Simulation summary

amorphous HfO2 surface at a coverage of 6.7 OH per nm², Al atom (in C4H10Al; bonded to 2 C, and to 2 O of the surface) of the adsorbed product of the step O-H* + AlEt3 → O-AlEt2* + C2H6, coverage 0.84 per nm² | r²SCAN ΔSCF on r²SCAN+rVV10 geometries (remark: not checked against measurements; one small patch, and a learned potential made the glass; the product may have lower forms) | Al 2p3/2 BE shift vs. Al bonded to 3 C in AlEt3(g) -1.87 eV | initial-state part of the Al 2p3/2 shift (relative to Al bonded to 3 C in gaseous AlEt3) -0.88 eV | final-state (screening) part of the Al 2p3/2 shift (relative to Al bonded to 3 C in gaseous AlEt3) -0.99 eV
gas-phase reaction CoCl2 → CoCl + Cl | RPBE//PBE0-D3(BJ) | molar enthalpy of reaction at 298 K 385.4 kJ/mol
amorphous Ga-Zn oxide (Ga:Zn = 1:1), O atom (bonded to 2 Ga and 1 Zn; 3.19 Å from the defect) at interstitial H (charge +1; as a hydroxyl; nearest metals Ga at 2.4 Å, Ga at 2.6 Å, Zn at 2.6 Å, Zn at 2.6 Å and Zn at 2.6 Å) | DFT-r2SCAN (remark: not checked against measurements; a learned potential made the glass; includes a lasting rearrangement of the glass; without the cell's charged background, about 0.2 eV higher per unit of positive charge; with the core hole its sign may differ) | initial-state O 1s core-level binding energy shift relative to the O average in the defect-free film 0.03 eV | initial-state chemical shift of the O 1s XPS binding energy from the same atom's defect-free value -0.06 eV
Al substituting for one Ti atom at a depth of 2.2 Å in Ti(0001) | rev-vdW-DF2 (remark: this method missed its lab check on pure metals; magnetic, but relaxed without spin) | ΔE_sub (Al from Al(s), Ti to Ti(s)) -0.83 eV | E_segr from a like site at 4.5 Å depth to this site (negative if exothermic) 0.17 eV
reaction Ru(acac)2(CO)2* + H* → Ru(acac)(CO)2* + Hacac* on Ru(0001) precovered with 5.0 H per nm², 1.59 nm² cell, Hacac: acetylacetone (enol), acac: acetylacetonate | harmonic transition-state theory on r²SCAN+rVV10//rev-vdW-DF2 (remark: the same calculation in rev-vdW-DF2 missed its lab check on clean surfaces' barriers; the search may have missed a lower arrangement of the layer; only an estimate, as no saddle converged; may be too fast, as any rise to the separated fragments isn't counted) | log10 of the forward rate constant in s⁻¹ at 200 °C, per site at unit coverages -2.5 | log10 of the forward rate constant in s⁻¹ at 300 °C, per site at unit coverages 0.4 | log10 of the forward rate constant in s⁻¹ at 400 °C, per site at unit coverages 2.4
a free-standing (010) film of 6 cation layers cut from monoclinic (P21/c) ZrO2, with 1 × (O added as a peroxide) on each face per 27 Å² cell | LDA on r²SCAN+rVV10 geometries (remark: not checked against measurements) | surface formation energy (mean of both faces, relative to the crystal and free O2 at 0 K) 1.3 J/m^2 | E_form from bulk monoclinic P21/c and free molecular O2 at 0 K 351.2 meV per cation | energy to add oxygen from O2 to the adsorbate-free film as peroxide, per added atom (negative if downhill) -0.536 eV | absolute value of the vacuum-level discontinuity across the film 0.00 eV
clean (0001) surface of cobalt, reaction Mo(MeCp)(CO)2(NO) → Mo(MeCp)(CO)2* + NO* (Mo(MeCp)(CO)2(NO) = dicarbonyl(methylcyclopentadienyl)(nitrosyl)molybdenum), 0.84 nm² cell, gas at 10 Pa | transition-state theory on r²SCAN+rVV10 (remark: this method missed its lab check on sticking probabilities; a higher saddle may lie on the way; other bonds change too; with estimated vibrations) | log10 of the frequency factor for reaction of the adsorbed molecule in s⁻¹ at 250 °C 12.8 | log10 of the forward rate constant from the adsorbed state (s⁻¹) at 250 °C 7.2
KSn2 (P63/mmc), r2SCAN structure | HSE06 + Boltzmann transport with a constant relaxation time (remark: the same calculation in r2SCAN missed its lab check on Hall coefficients for a constant mean free path) | ordinary R_H at 295 K (H ∥ a, low-field limit, negative if electron-like) 0.244 ×10⁻¹⁰ m³/C | low-field ordinary R_H (295 K, H ∥ c) -4.17 ×10⁻¹⁰ m³/C | ordinary R_H at 295 K (low-field limit, directional average, negative if electron-like) -1.23 ×10⁻¹⁰ m³/C
α-quartz SiO2(0001) with 9.7 geminal OH groups per nm², etch step (*O)2Si(OH)2 + HF(g) + NH3(g) → (*O)SiF(OH)2 + *OH + NH3(g) (HF breaking the Si-O back bond, with NH3 as the proton's relay), 1.44 nm² cell | HSE06-D3(BJ)//r²SCAN+rVV10 (remark: not checked against measurements; a better way to the gas may need less) | E_des of the gaseous product 0.55 eV
gaseous CF2I⁻, singlet, anion of: difluoroiodomethyl radical | ωB97X-D3(BJ) | central atom–ligand distance d(C–F) 1.331 Å | d(C–I) 2.938 Å | θ(F–C–F) 103 degrees | θ(F–C–I) 97 degrees
otherwise H-terminated Ge(110), reaction Br* + H* → HBr(g) (recombinative desorption) at two bonded surface atoms (Ge-Br and Sn-H), 1.36 nm² cell | r²SCAN+rVV10 (remark: not checked against measurements) | energy of reaction to the separated products 1.84 eV | E_rxn, adsorbed final state, no desorption 1.54 eV | product desorption energy 0.30 eV
amorphous InGaZnO4, Ga atom (neighbours O at 1.81, 1.81 and 1.86 Å; nearest metal Ga at 3.16 Å; 1.88 Å from the defect) with the most spin in its sphere at an O vacancy (charge +1; the missing O was bonded to 2 In and 1 Ga; nearest metals In at 1.7 Å, Ga at 1.9 Å, In at 2.3 Å, Ga at 3.7 Å and Ga at 3.7 Å) | LAK on r²SCAN geometries (remark: not checked against measurements; a learned potential made the glass; the isotropic part lacks core polarization; this form is never the stable one in HSE06) | isotropic hyperfine coupling a_iso of gallium-69 808 MHz | principal value of A(⁶⁹Ga) with the smallest magnitude 756 MHz | ⁶⁹Ga hyperfine principal value (intermediate in magnitude) 758 MHz | largest-magnitude ⁶⁹Ga A-tensor principal component 908 MHz
3-layer stack of α-In2Se3 (fourfold side down) in AbBcA CbBaC AbBcA stacking, sites lettered from the bottom, anions in capitals | optB86b-vdW (remark: not checked against measurements; rough, as the gap is nearly or fully closed) | difference in mean electrostatic potential at the atomic sites (layer 2 minus layer 1, counted from the bottom) -662.7 mV | difference in mean electrostatic potential at the atomic sites (layer 3 minus layer 2, counted from the bottom) -622.1 mV
Ti adatom on Cu(111) | transition-state theory on RPBE with r²SCAN+rVV10's prefactor (remark: the same calculation in r2SCAN+rVV10 missed its lab check on barriers; only a scale, as the barrier is under 3 kT) | surface-diffusion hop rate per path, lowest-barrier direction, 25 °C 1.3e+12 s⁻¹ | surface-diffusion hop rate per path, lowest-barrier direction, 100 °C 1.4e+12 s⁻¹ | surface-diffusion hop rate per path, lowest-barrier direction, 250 °C 1.4e+12 s⁻¹ | surface-diffusion hop rate per path, lowest-barrier direction, 400 °C 1.5e+12 s⁻¹
reaction Ti(CH3CH(CH3)O)4* → Ti(CH3CH(CH3)O)3* + CH3CH(CH3)O* on Si-terminated C54-TiSi2(111) precovered with 17.6 Ti per nm², 1.82 nm² cell | harmonic transition-state theory on RPBE//rev-vdW-DF2 (remark: only an estimate, as no saddle converged; may be too fast, as any rise to the separated fragments isn't counted) | log10 of the fraction of gas-phase collisions with the surface that lead to reaction at 300 °C 0.0
substitutional I atom in the top layer of Rh(110), I relaxes off the site | BEEF-vdW on rescaled rev-vdW-DF2 geometries (remark: the same calculation in rev-vdW-DF2 missed its lab check on pure metals; metastable, as the impurity lies lower away from the site) | substitution energy ΔE_sub (I source: HI gas minus 0.5 H2, Rh sink: solid Rh) -1.44 eV | E_segr from a like site at 5.2 Å depth to this site (negative if exothermic) -3.64 eV
antiparallel bilayer of MoS2 in AbA CbC stacking, sites lettered from the bottom, anions in capitals | rev-vdW-DF2 (remark: not checked against measurements) | valence band edge E_v relative to the vacuum above the top surface -5.746 eV | CBM energy referenced to the top-surface vacuum level -4.419 eV
amorphous In-Ga-Zn oxide (In:Ga:Zn = 5:1:6), In atom (neighbours O at 2.12, 2.15, 2.17 and 2.26 Å; H at 1.85 Å; nearest metal Zn at 3.14 Å; 1.85 Å from the defect) at an O vacancy holding two H (charge 0; as two H on metals; the missing O was bonded to 1 In, 1 Ga and 1 Zn; nearest metals Zn at 1.9 Å, Ga at 1.9 Å, In at 2.3 Å, Zn at 3.4 Å and Zn at 3.5 Å) | DFT-r2SCAN (remark: such values missed their lab check, which had only other elements; a learned potential made the glass) | ¹¹⁵In C_Q -172 MHz | quadrupolar asymmetry parameter η_Q 0.67
BAs (F-43m), (111) ISF, under 3% tensile strain along the plane's normal, counting the work against that constant stress | PBEsol on r²SCAN geometries (remark: not checked against measurements) | fault energy per unit area -3.4 mJ/m²
SF4 on clean W(110), coverage 0.88 per nm², reacted: split into S (on W) and 4 × F (on W), 4 S-F bonds opened | rev-vdW-DF2 (remark: the same calculation in r2SCAN+rVV10 missed its lab check; other products may be lower) | reactive chemisorption energy, gas-phase reference (negative = exothermic) -10.91 eV
acid dissociation [Mn(NH3)(H2O)6]²⁺ ⇌ [Mn(NH3)(OH)(H2O)4]⁺ + H2O + H⁺ in water | ωB97M-V/SMD//B3LYP-D4 with no outer waters and a literature proton hydration energy (remark: this method missed its lab check; the method's mean absolute error on like measurements is 4.1 log units) | −log₁₀ K_a (T = 25 °C) 5.2 | standard reaction Gibbs energy at 25 °C 29.7 kJ/mol
reaction NbBr5(g) + 9/2 SiH3CH3(g) → NbSi2(s) + 5/2 SiBr2(g) + 27/4 H2(g) + 9/2 CH3(g) | ωB97M-V with measured sublimation enthalpies and rev-vdW-DF2's formation energy of the solid (remark: this method missed its lab check) | ΔH_rxn(298 K) 9.59 eV
gas-phase electron–GeClBr2 collision process yielding the GeClBr⁺ fragment ion, a neutral Br atom and 2 free electrons | r²SCAN-D4//ωB97X-D3(BJ) (remark: not checked against measurements) | thermochemical threshold E_th(0 K) 11.39 eV
Al vacancy on Al-terminated L12 Al3Sc(110), ideal cut, lowest-energy termination | DFT-r2SCAN (remark: not checked against measurements) | Vineyard hopping prefactor ν, [001] direction 14 THz | abs(ν‡), imaginary mode at the transition state, along [001] 1.8 THz